Simulation summary

[GGA-PBEsol] Al₃PdMn₂ (No. 123), no spin: lattice parameter a = 2.960 angstrom, unit-cell parameter c = 8.649 angstrom, calculated density = 6.514 g/cc, average distance from each atom to its closest neighbor = 2.516 angstrom
[r²SCAN] NbGe₂ (No. 139), -0.75% biaxial strain in the (001) plane: lattice parameter a = 3.362 angstrom, unit-cell parameter c = 8.534 angstrom, calculated density = 8.203 g/cc, average distance from each atom to its closest neighbor = 2.759 angstrom, minimum first-shell coordination distance d_min of Ge = 2.759 angstrom, d_max from Ge to its first coordination shell = 2.867 angstrom [experiment: unstrained NbGe2 (CrSi2 type, P6222): density 8.2 g/cm³ (x-ray density)]